Simulation summary

Calculations on Hf3N2S in P-6m2 (wavelength: 633, thickness: 10) with r2SCAN, for the best-conducting or the mean polarisation yield an energy of the lowest plasmon for the best-conducting or the mean polarisation of 3.36 eV.
Calculations on BaMgSnBi in I4/mmm with r2SCAN+rVV10, for the best-conducting or the mean polarisation (remark: above a zero of ε1 at 1.66 eV that is too damped to count) yield an energy of the lowest plasmon for the best-conducting or the mean polarisation of 10.99 eV.
Calculations on Sr2Pt4As3 in I-4m2 with r2SCAN, for the best-conducting or the mean polarisation yield an energy of the lowest plasmon for the best-conducting or the mean polarisation of 14.36 eV.
With r2SCAN, for the best-conducting or the mean polarisation, we obtain for LiHg2In2 in Immm an energy of the lowest plasmon for the best-conducting or the mean polarisation of 10.15 eV.